DFT results

Crystal, System, Method, Remark, Result
bare AlN(10-10), "band of the antisymmetric N-C stretch of CH3 bonded to N (mixed with the skeletal bend at Al bonded to four N; one mode per cell) at the reacting site after the step SiMe3(NMe2) → SiMe3* + NMe2*, cell covering 0.9 square nanometres", r2SCAN+rVV10, not checked against measurements; the product may have lower forms, IR intensity per cell with the field normal to the surface 0.3 km/mol
α-cristobalite SiO2(101) with 4.9 single silanols per nm², "band of the antisymmetric deformation of CH3 bonded to N (mixed with the umbrella of CH3 bonded to N; 8 modes per cell) at the reacting site after the step O-H* + SiMe2(NMe2)2 → O-SiMe(NMe2)2* + CH4, 1.6 nm² cell", r2SCAN+rVV10, not checked against measurements; the product may have lower forms, IR intensity per cell with the field normal to the surface 21 km/mol
Si(110) covered with hydrogen except at the reacting site, "band of the antisymmetric Si-Cl stretch of Cl bonded to Si (2 modes per cell) at the reacting site after the step SiHCl3(g) → SiCl3* + H* (at two bonded surface atoms (bare Si and bare Si)), cell covering 1.3 square nanometres", r2SCAN+rVV10, "not checked against measurements; this method's intensities are noisy on Si and Ge, and weak ones by twofold or more; the product may have lower forms", IR intensity per cell with the field normal to the surface 0.4 km/mol
hydroxylated m-HfO2(-111) with 2.3 terminal and 2.3 bridging OH groups per nm², "band of the bend of OH bonded to Hf (mixed with the bend of OH bonded to two Hf; the lower in wavenumber of 2 such; one mode per cell) at the reacting site after the step O-H* + HfI4 → O-HfI3* + HI, cell covering 1.3 square nanometres", rev-vdW-DF2, not checked against measurements; the product may have lower forms, IR intensity per cell with the field normal to the surface 21 km/mol
"hydroxylated MgO(111), with 13.1 bridging OH per nm²", "band of the antisymmetric C-H stretch of CH3 bonded to Si (6 modes per cell) at the reacting site after the step O-H* + SiMe3(NMe2) → O-SiMe3* + HNMe2, cell covering 0.9 square nanometres", rev-vdW-DF2, not checked against measurements; the product may have lower forms, IR intensity per cell with the field normal to the surface 38 km/mol
amorphous Si3N4 at surface coverages of 4.3 nm⁻² for NH2 and 4.3 nm⁻² for NH, "band of the antisymmetric N-H stretch of NH2 bonded to Si (the lower in wavenumber of 2 such; 2 modes per cell), cell covering 1.2 square nanometres", GGA-PBEsol, "not checked against measurements; one small patch, and a learned potential made the glass", IR intensity per cell with the field normal to the surface 3.9 km/mol
hydroxylated α-Al2O3(0001) surface with 15.3 bridging OH groups per nm², "band of the bend of CH bonded to two C (mixed with the bend of CH bonded to two C and Hf; the 7th highest in wavenumber of 7 such; 2 modes per cell) at the reacting site after the step O-H* + Hf(MeCp)2Me(OMe) → O-Hf(MeCp)2(OMe)* + CH4, cell covering 1.4 square nanometres", rev-vdW-DF2, not checked against measurements; the product may have lower forms, IR intensity per cell with the field normal to the surface 48 km/mol
"Si0.5Ge0.5(100)-(2×1), with one H on each dimer atom", "band of the bend of GeH bonded to Ge and two Si (2 modes per cell) at the reacting site after the step Si-H* + MoO2Cl2 → Si-MoO2Cl* + HCl, 1.2 nm² cell", GGA-PBEsol, "not checked against measurements; one random arrangement of the alloy; the product may have lower forms; rough, from few k-points", "infrared band strength per cell, summed over the two in-plane axes 870 km/mol"
pristine Ru(0001), "band of the wag of CH2 bonded to C and S (mixed with the rock of CH3 bonded to C; one mode per cell) at the reacting site after the step EtSH → SEt* + H* (EtSH dissociates at a bond to H), cell covering 1.0 square nanometres", r2SCAN+rVV10, not checked against measurements; the product may have lower forms, IR intensity per cell with the field normal to the surface 9.7 km/mol
4H-SiC(11-20) slab with H atoms on the remaining surface sites, "band of the rock of SiH3 bonded to C (mixed with the motion of the slab's own bonds; the lower in wavenumber of 2 such; one mode per cell) at the reacting site after the step SiH4(g) → SiH3* + H* (at two bonded surface atoms (bare Si and bare C)), cell covering 1.1 square nanometres", rev-vdW-DF2, "not checked against measurements; the product may have lower forms; less sure, as it couples to atoms that were held", IR intensity per cell with the field normal to the surface 0.8 km/mol
2×1-reconstructed (100) face of germanium with each row consisting of identically oriented OH–Ge–Ge–H dimers, "band of the Ge-O stretch of OH bonded to Ge and Hf (one mode per cell) at the reacting site after the step O-H* + HfCl4 → O-HfCl3* + HCl, cell covering 1.3 square nanometres", rev-vdW-DF2, not checked against measurements; the product may have lower forms, IR intensity per cell with the field normal to the surface 14 km/mol
diamond C(111):H surface (one H per top-layer C), "band of the rock of CH3 bonded to Si (mixed with the motion of the slab's own bonds; the higher in wavenumber of 2 such; 3 modes per cell) at the reacting site after the step C-H* + SiMe3(NMe2) → C-SiMe3* + HNMe2, cell covering 0.9 square nanometres", GGA-PBEsol, "not checked against measurements; the product may have lower forms; less sure, as it couples to atoms that were held", IR intensity per cell with the field normal to the surface 25 km/mol
"OH/H2O-terminated GaN(0001) (3:1 ratio, all surface Ga atoms capped)", "band of the rock of OH2 bonded to Ga (3 modes per cell), cell covering 1.0 square nanometres", GGA-PBEsol, not checked against measurements; the slab has an unscreened polarization field, IR intensity per cell with the field normal to the surface 10 km/mol